Calculated properties

When Ta3WSeS7 (space group R3m) is calculated with r²SCAN+rVV10, the elastic constant (C11) is 209 GPa, the elastic constant (C12) is 65.0 GPa, the elastic constant (C13) is 9.1 GPa, the elastic constant (C33) is 49.9 GPa, the elastic constant (C44) is 13.2 GPa and the elastic constant (C14) is 3.2 GPa.

When Na3Cu3P2 (space group R-3m) is calculated with HSE06, the theoretical band gap is 1.00 eV.

When Ba2PdPtBi4 (space group Amm2) is calculated with r²SCAN+rVV10, the shear modulus is 20.1 GPa, the Young's modulus is 54.0 GPa, the Poisson ratio is 0.34, the density is 9.60 g/cm³, the hydrostatic bulk modulus is 56.0 GPa and the universal anisotropy index is 0.09.

When orthorhombic CsLuMnSe3 (space group Cmcm, no. 63) is calculated with r²SCAN+rVV10, the quadrupole coupling size (Lu) is 686 MHz, the highest NQR line (Lu) is 145 MHz, the field gradient Vzz (Mn) is -3.22 ×10²¹ V/m², the field gradient's asymmetry (Mn) is 0.13, the quadrupole coupling size (Mn) is 25.7 MHz and the highest NQR line (Mn) is 7.68 MHz.